Computed values

hybrid DFT (HSE06) gives an Al–Sr defect pair (Al_Hf–Sr_Hf) in HfO2 (hafnium dioxide) (space group No. 29) (remark: the host may rearrange around Al_Hf–Sr_Hf(0)) an E_b (> 0 is attractive) for (Al_Hf-Sr_Hf)⁰ from Al_Hf⁰ + Sr_Hf⁰ of 1.26 eV.